First-principles data

According to r2SCAN on r2SCAN+rVV10 geometries, a W atom (in C5O5W; bonded to 5 C, and to Al and Ni of the surface) of reacted W(CO)6 (split into C5O5W (on Al and Ni) and CO (on Ni)) on NiAl(110) (clean surface) (coverage 1.08 per nm²) (remark: other products may be lower) has a Bader charge of W (ground state) of 1.25 e, a Bader charge of W (with the core hole, counting its charge) of 0.87 e and an adsorbate's gain of Bader electrons with the core hole (which overstates the charge transfer) of 0.96.
According to harmonic transition-state theory on r2SCAN+rVV10//rev-vdW-DF2, SiFCH₃* → SiCH₃* + F* on the Si-terminated C54-TiSi₂(111) surface (remark: the same calculation in rev-vdW-DF2 missed its lab check on barriers) has a log10 of the forward rate constant in s⁻¹ (200 °C) of 3.5, a log10 of the forward rate constant in s⁻¹ (300 °C) of 5.1, a log10 of the forward rate constant in s⁻¹ (400 °C) of 6.3 and a log10 of the backward rate constant in s⁻¹ (300 °C, per site at unit coverages) of 8.3.
At the LAK on r2SCAN geometries level, an O atom (bonded to 1 In and 3 Zn at 1.88 to 2.19 Å) in amorphous In-Zn oxide (In:Zn = 1:5) (defect-free, quenched sample 1) (remark: such values missed their lab check; a learned potential made the glass) shows a quadrupole coupling C_Q of ¹⁷O of -2.98 MHz.
At the LAK ΔSCF on r2SCAN geometries level, an In atom (neighbours O at 2.09, 2.14, 2.20 and 2.24 Å; H at 1.82 Å; nearest metal Ga at 3.17 Å; 1.82 Å from the defect) at an O vacancy holding two H (charge +2; as one H on metal and a hydroxyl; the missing O was bonded to 3 In; nearest metals In at 1.8 Å, In at 2.5 Å, In at 2.7 Å, Zn at 3.3 Å and In at 3.5 Å) in amorphous In-Ga-Zn oxide (In:Ga:Zn = 3:1:1) (remark: not checked against measurements; a learned potential made the glass; without the cell's charged background, about 0.2 eV higher per unit of positive charge) shows a core-level In 3d binding-energy shift (relative to its element's mean in the defect-free film) of 0.16 eV.
At the optB88-vdW//rev-vdW-DF2 level, the CCHCHCCHCHC adsorbate on Rh(211) (remark: the same calculation in rev-vdW-DF2 missed its lab check) shows a formation energy (against CH4(g) and H2(g)) of 6.10 eV.
According to harmonic transition-state theory on optB88-vdW//rev-vdW-DF2, *H₂O → *OH + *H on Ru(0001) predosed with oxygen to 7.9 atoms nm⁻² (1.02 nm² cell) (remark: the same calculation in rev-vdW-DF2 missed its lab check on clean surfaces' barriers) has a log10 of the forward rate constant in s⁻¹ (200 °C) of 2.5, a log10 of the forward rate constant in s⁻¹ (300 °C) of 4.3, a log10 of the forward rate constant in s⁻¹ (400 °C) of 5.6, a log10 of the backward rate constant in s⁻¹ (300 °C, per site at unit coverages) of 8.8 and a log10 of the reaction probability per collision from the gas (300 °C, if the layer doesn't block it) of -5.4.
According to DFT (PBEsol), Ca-doped polar orthorhombic Hf₀.₅Zr₀.₅O₂ (Pca2₁) with Ca on 3.12% of cation sites and charge-compensating vacancies on 1.56% of O sites ((111) film at -3% biaxial strain, one quasi-random Zr16Hf15CaO63 cell, single domain, axis 1 the long one and 3 along the polarization as counted from fluorite) (remark: not checked against measurements) has an elastic constant C11 of 414 GPa, an elastic constant C22 of 392 GPa, an elastic constant C33 of 373 GPa, an elastic constant C23 of 135 GPa, an elastic constant C13 of 148 GPa and an elastic constant C12 of 181 GPa.
According to DD-PBE0 on HSE06 geometries, a Mg_Al center in wurtzite AlN (charge 0, spin 1/2, about C3v symmetry, nucleus: Al with 4 N at 1.89 to 1.90 Å, 4.24 Å from the atom with the most spin, mean of 6 alike) (remark: the isotropic part lacks core polarization) has an isotropic ²⁷Al hyperfine coupling a of -1.10 MHz and an axial ²⁷Al hyperfine coupling b (A∥ = a + 2b) of 0.51 MHz.
According to rev-vdW-DF2//r2SCAN+rVV10, the reaction Si3H8(g) → Si2H5* + SiH3* (dissociative adsorption) at the two atoms of one dimer (bare Ge and bare Ge) on otherwise H-saturated Si(001)(2×1) (2.36 nm² cell) (remark: not checked against measurements) has an adsorption energy before reaction (negative if bound) of -0.56 eV and a reaction energy (from the separated reactants to the product) of -2.04 eV.
According to ωB97M(2)//PBE0-D3(BJ), the gas-phase reaction Cu(hfac)2(OH2) → Cu(hfac)2 + H2O (hfac: hexafluoroacetylacetonato) (remark: this method missed its lab check) has a bond dissociation enthalpy at 298 K of 34.9 kJ/mol.
At the transition-state theory on rev-vdW-DF2//r2SCAN+rVV10 level, the reaction O-[C5H13O2Si]* + Hf(OtBu)4 → O-Hf(OtBu)3* + [C5H13O2Si]OtBu* (Hf(OtBu)4 = tetrakis(tert-butoxo)hafnium) at a full inhibitor layer of trimethoxy(propyl)silane (bound by Si(nPr)(OMe)3 + H* → SiC5H13O2* + CH4O; 2.5 per nm²) on a-HfO₂ (6.7 OH/nm²) (1.19 nm² cell, gas at 10 Pa) (remark: not checked against measurements; a higher saddle may lie on the way; an unconfirmed saddle; one patch of a glass that a learned potential made; other bonds change too; with estimated vibrations) shows a log10 of the reverse rate constant in s⁻¹ (250 °C) of 4.4.
According to r2SCAN+rVV10, the ligand transfer F* + AlCl(CH3)2 → CH3* + AlFCl(CH3), which hands CH3 to a top Al atom (originally bonded to 3 O and 3 F) on fluorinated α-Al₂O₃(0001) with 15.3 F/nm² (1.37 nm² cell) (remark: a surface atom is also pulled from its site; the product has a lower form) has a length of the new C-Al bond in the product of 1.91 Å.
According to scalar-relativistic PBE0, a neutral Ru atom interacting with a neutral Sn atom in vacuum (lowest electronic state found, head-on collision, by centre-of-mass energy) (remark: not checked against measurements) has a distance of closest approach (at 1 eV) of 1.939 Å, a distance of closest approach (at 3 eV) of 1.860 Å, a distance of closest approach (at 10 eV) of 1.697 Å, a distance of closest approach (at 30 eV) of 1.483 Å, a distance of closest approach (at 100 eV) of 1.210 Å and a distance of closest approach (at 300 eV) of 0.952 Å.
At the B2GP-PLYP-D3(BJ)//ωB97X-D3(BJ) level, gaseous C3H6 (name: propene) shows a vertical ionization energy of 9.84 eV and an adiabatic ionization energy of 9.50 eV.
According to r2SCAN+rVV10, antipolar Pbca Hf₀.₅Zr₀.₅O₂ with a cation-site Y fraction of 6.25% and O-site vacancy fractions of 1.56% compensating plus 3.12% uncompensated (stress-free, one quasi-random Hf15Zr15Y2O61 cell) (remark: not checked against measurements) has an energy relative to the polar Pca21 phase of -13.5 meV per formula unit.
According to TASK on r2SCAN geometries, Si:Ga (Fd-3m, [Ga] = 7.7×10²⁰ cm⁻³, 1.56% of Si sites) (periodic array of neutral dopants, at the undoped r2SCAN lattice, no spin-orbit coupling) (remark: not checked against measurements) has a Fermi level below the valence band edge of 0.278 eV and a Fermi level below the conduction band edge of 1.227 eV.